Cr at the coincidence-site interface joining Mo(001) to TiN(001) (1 solute per 0.79 nm², 8:9 surface unit cell match, twist angle 45°, TiN strain -0.7% and -0.7%) was studied in r²SCAN (remark: not checked against measurements; an idealized interface, with no sites tried inside the TiN), where its E_seg,FS (solute, bulk Mo substitutional site to Mo fracture surface, negative if bound) equals -0.92 eV. Within r²SCAN, an O atom (bonded to 2 In and 1 Ga; 3.61 Å from the defect) at an O vacancy holding one H (charge +1; as H on metal; the missing O was bonded to 3 In; nearest metals In at 1.9 Å, In at 2.1 Å, In at 2.3 Å, In at 3.1 Å and Ga at 3.3 Å) in amorphous In-Ga-Zn oxide (In:Ga:Zn = 2:1:1) (remark: not checked against measurements; a learned potential made the glass; without the cell's charged background, about 0.2 eV higher per unit of positive charge; with the core hole its sign may differ) is found to have an O 1s BE shift (initial state only) vs. mean O BE of the defect-free film of -0.01 eV and an initial-state O 1s core-level shift (CLS) from the same atom's binding energy in the pristine structure of 0.09 eV. SiH3N(CH3)2 adsorbed on Co/Si-terminated CoSi(100) precovered with 8.5 Cl per nm² (1.17 nm² cell) was studied in RPBE//rev-vdW-DF2 (remark: the same calculation in rev-vdW-DF2 missed its lab check on clean surfaces; the surface itself rearranges; an adsorbed state may be short-lived; it may split as it lands; it binds differently on the clean surface), where its change in adsorption energy relative to the clean surface (positive = weaker binding) equals 0.99 eV. Mg/Mo-codoped HfO2 in the antipolar Pbca phase, 6.25 cation% Mg and 6.25 cation% Mo (zero stress, one Hf28Mg2Mo2O64 special quasirandom structure (SQS)) was studied in r2SCAN+rVV10, where its effective CN of Mg equals 6.4, its average length of bonds to Mg equals 2.161 Å, its effective CN of Hf equals 6.7, its average length of bonds to Hf equals 2.127 Å, its effective CN of Mo equals 6.4 and its average length of bonds to Mo equals 1.975 Å.